Calculated properties

Calculations on Ba$_{3}$NiO$_{4}$ (space group R$\bar{3}$) with r²SCAN+U yield a shear modulus of 34.4 GPa and a Young's modulus of 90 GPa.